Cr1 Fe1 O5 Si1 (space group No. 15) | r²SCAN+U | maximum on-site magnetic moment 4.01 μ_B | magnetization 0.26 T | energy of the lowest non-ferromagnetic order relative to the ferromagnetic state -95.7 meV per magnetic atom